Calculations on CaCH2O3Cl (#12) (biaxially strained by +2% in the (001) plane) with PET-MAD-S 1.6 (machine-learned potential) yield an E(ε) − E(0) of 3.753 meV atom⁻¹ and a mean biaxial stress (tension positive) of 2.482 GPa.
With PET-OMat-S (machine-learned potential), we obtain for KLiSnN2 (#115) (biaxially strained by +0.5% in the (100) plane) an E(ε) − E(0) of 0.305 meV atom⁻¹ and a mean biaxial stress (tension positive) of 0.546 GPa.